CaBi2OsO8 (space group P2/m); DFT (r2SCAN); formation energy from the elements -1.46 eV/atom